First-principles data

the aqueous cleavage of the Si-N bond of Si(NHSiH3)2F-NHSiH3 (a cluster model of silicon nitride) by F⁻ (3 further explicit waters, etchant at 1 mol/L, associative path) was studied in LC-ωPBE-D3(BJ)/SMD//B3LYP-D4 (remark: this method missed its lab check), where its ΔG(separated reactants → reactant complex) at 25 °C equals 27.6 kJ/mol, its ΔG at 25 °C from the separated reactants to the first transition state (Si–O bond formation with hydrogen transfer) equals 73.7 kJ/mol, its G$_{rel}$ of the 1st intermediate (adduct, T = 25 °C, referenced to separated reactants) equals 46.1 kJ/mol, its Gibbs free energy of TS2 (2 H transfers) relative to the separated reactants at 25 °C equals 74.3 kJ/mol, its G$_{rel}$ of intermediate 2 (adduct, 25 °C, reference: reactants at infinite separation) equals 37.0 kJ/mol and its free-energy change at 25 °C on going from the isolated reactants to the third transition state (formation of the Si-F bond) equals 88.9 kJ/mol.
Within a collision-limit estimate on r2SCAN-D4//PBE0-D3(BJ), the gas-phase reaction Hf(OMe)4(OMe2) → Hf(OMe)4 + Me2O (remark: not checked against measurements) is found to have an upper-limit estimate of log10(k$_{∞}$ / s⁻¹) at T = 200 °C of 12.3.
one In adatom on free-standing monolayer 1H-MoS$_{2}$ with a pore made by emptying the three S columns around one ring was studied in RPBE on r2SCAN+rVV10 geometries (remark: not checked against measurements), where its barrier to cross the sheet from its landing position equals 2.96 eV and its ΔE‡ for passage through the sheet from the most stable site equals 2.96 eV.
A Zn atom (bonded to 4 O; 3.70 Å from the defect) at interstitial H (charge +1; as a hydroxyl; nearest metals Zn at 2.4 Å, Ga at 2.6 Å, Ga at 2.6 Å, In at 3.1 Å and Zn at 3.2 Å) in low-density a-InGaZnO$_{4}$ model with ρ = 5.53 g·cm⁻³ was studied in HSE06 on r2SCAN geometries (remark: such values missed their lab check; a learned potential made the glass), where its QCC C_Q for Zn-67 equals -22.2 MHz.
The reaction O-H* + GaMe3 → O-GaMe2* + CH4 (first ligand exchange) on a-SiO$_{2}$ slab with a surface OH concentration of 4.1 per nm² (simulation cell of area 1.45 nm²) was studied in transition-state theory on HSE06-D3(BJ)//r2SCAN+rVV10 with a ωB97M-V cluster correction (remark: r2SCAN+rVV10 missed its lab check on barriers; one patch of a glass that a learned potential made), where its log10 of the reaction rate per free site (s⁻¹) from the gas phase at 1 Torr and 100 °C equals 4.7, its log10 of the reaction rate per free site (s⁻¹) from the gas phase at 1 Torr and 200 °C equals 3.7, its log10 of the reaction rate per free site (s⁻¹) from the gas phase at 1 Torr and 300 °C equals 3.1, its log10 of the reaction rate per free site (s⁻¹) from the gas phase at 1 Torr and 400 °C equals 2.7, its lg(k/s⁻¹) for passage over the barrier from the adsorbed state at 100 °C equals 7.7 and its lg(k/s⁻¹) for passage over the barrier from the adsorbed state at 200 °C equals 8.8.
an isolated neutral Ge–Rb atom pair (lowest potential curve found, separated-atom asymptote set to zero) was studied in scalar-relativistic MP2 (remark: not checked against measurements), where its interatomic potential at 0.4 Å equals 3608.6 eV, its interatomic potential at 0.45 Å equals 2573.7 eV, its interatomic potential at 0.5 Å equals 1887.5 eV, its interatomic potential at 0.6 Å equals 1074.4 eV, its interatomic potential at 0.7 Å equals 595.7 eV and its interatomic potential at 0.8 Å equals 352.0 eV.
Within PBE0-D3(BJ)//ωB97X-D3(BJ), ion-pair production in the gas phase (e + IrCl(CO)$_{3}$ → CO⁺ + IrCl(CO)$_{2}$⁻ + e) (remark: not checked against measurements) is found to have an E$_{th}$ (thermochemical, 0 K) of 13.46 eV.
adsorbed SiCl$_{2}$N(CH$_{3}$)$_{2}$ on Si-terminated tetragonal MoSi$_{2}$(112) was studied in optB88-vdW//rev-vdW-DF2 (remark: the same calculation in rev-vdW-DF2 missed its lab check), where its E$_{f}$ vs. CH$_{4}$(g), NH$_{3}$(g), SiH$_{4}$(g), HCl(g) and H$_{2}$(g) equals -2.02 eV.
Within r2SCAN+rVV10, the reaction Si-C + HF → Si-F + H-C of one molecule with one Si-C bond in silicon oxycarbide (amorphous, 9 at% C, 0 at% H, model formula Si$_{42}$C$_{10}$O$_{64}$) (at one 1.97 Å Si–C bond selected for a low transition-state energy, attacked Si coordinated by 2 O and 2 C, leaving C by 4 Si at 84°, 104° and 129° to that bond) (remark: barely checked against measurements; the glass is a bond-switching model; probably about 0.2 eV too low, to judge by coupled cluster on molecules) is found to have an E$_{TS}$ (vs. free gas + empty glass) of 0.72 eV and an activation energy relative to the molecule's lowest-energy state next to the bond of 1.29 eV.
Within transition-state theory on r2SCAN+rVV10, the etch step (*Ge)2(*GeH)Si(OH) + H2O(g) + H2O(g) → (*Ge)(*GeH)Si(OH)2 + *GeH + H2O(g) (H2O breaking the Si-Ge back bond, with a second H2O as the proton's relay) on H-terminated Si$_{0.5}$Ge$_{0.5}$(100)-(2×1) with one H per dimer atom (reacting Si: initial d(Si-O) = 1.66 Å, d(Si-Ge) = 2.39, 2.39, 2.46 Å, 2.39 Å bond broken, 1.22 nm² supercell) (remark: this method missed its lab check on barriers; one random arrangement of the alloy) is found to have a log10 of the rate constant in s⁻¹ for passage from the adsorbed state through the TS at 25 °C of -9.9, a log10 of the rate constant in s⁻¹ for passage from the adsorbed state through the TS at 250 °C of -1.0 and a log10 of the rate constant in s⁻¹ for passage from the adsorbed state through the TS at 600 °C of 3.7.
Within HSE06, a Si atom (bonded to 1 O at 1.72 Å and 2 Si at 2.40 Å; 0.0 Å from the defect's centre; 0.2 Å into the Si from the Si/SiO2 interface at the channel's upper face) at a Si dangling bond (backed by two Si and one O) (charge -1; 0.2 Å into the Si from the Si/SiO2 interface at the channel's upper face) in a stack of HfO2/SiO2 on Si(001) (model 2) (remark: one small model of the interface) is found to have a ground-state intrinsic atomic orbital (IAO) charge on the silicon atom of 0.17 e.
an isolated neutral Ne–K atom pair (lowest potential curve found, separated-atom asymptote set to zero) was studied in scalar-relativistic Hartree-Fock (remark: not checked against measurements), where its interatomic potential at 0.125 Å equals 9683.3 eV, its interatomic potential at 0.15 Å equals 7116.7 eV, its interatomic potential at 0.2 Å equals 4155.5 eV, its interatomic potential at 0.25 Å equals 2608.6 eV, its interatomic potential at 0.3 Å equals 1745.8 eV and its interatomic potential at 0.35 Å equals 1236.4 eV.